Calculated properties

According to rev-vdW-DF2, AlPS₄ (P-42c) has a formation enthalpy of -0.61 eV per atom.